{"compound": "WNbS2Te2", "space_group": "#156", "system": "uniaxial [1-100] strain of +2.4%", "method": "PBE+D3(BJ)", "mean transverse strain [%]": -0.453}
{"compound": "W2CoFeO8", "space_group": "#3", "method": "MACE-MPA-0 (machine-learned potential)", "volume [Å³/atom]": 11.9}
{"compound": "Cd4Te3Se", "space_group": "#215", "method": "DFT-LDA", "electron effective mass [m_e]": 0.04}
{"compound": "MoWSe2Te2", "space_group": "#187", "system": "+2.4% biaxial strain parallel to (0001), zero out-of-plane strain", "method": "GW (G₀W₀@PBE)", "remark": "doubtful: the step to a band edge, which was taken from another method's bands, may not hold here", "calculated band gap [eV]": 0.71}
{"compound": "Mo3Ta5", "space_group": "#155", "method": "PBEsol+SOC", "density of states within about 0.2 eV of the Fermi level [states/eV per atom]": 1.082}
{"compound": "SnTiPb2O6", "space_group": "#123", "method": "MACE-MPA-0 (machine-learned potential)", "remark": "without LO-TO splitting", "highest zone-center phonon [cm-1]": 725}
{"compound": "h-Al2Ti", "system": "uniaxial [100] strain of -1.2%", "method": "MEAM (force field)", "remark": "without LO-TO splitting", "highest zone-center phonon [cm-1]": 379}
{"compound": "Ge5SnSiC5", "space_group": "Pm", "system": "+1% uniaxial strain along [010]", "method": "DFT (PBEsol)", "longest distance from C to its first shell of neighbours [Å]": 2.098, "mean transverse strain [%]": -0.149}